| Compound | Space group | Method | Mean distance from V to its 12 nearest neighbours [Å] |
|---|---|---|---|
| Ta₂VIr₃Rh₃Zn₃ | Imm2 | r2SCAN | 2.709 |
| Ta₂MnVPt₄ | Cmmm | r2SCAN | 2.778 |